Calculated properties

RuO3(OH)* on Al-terminated RuAl(100) was studied in rev-vdW-DF2, where its closest Ru(ads)–Al(surf) contact equals 2.68 angstrom, its minimum Ru-Ru bond length between adsorbate and surface equals 2.95 angstrom, its closest O(ads)–Al(surf) contact equals 1.76 angstrom, its longest Ru-O bond length in the adsorbate equals 2.23 angstrom and its d_O–H of the adsorbed species equals 0.97 angstrom.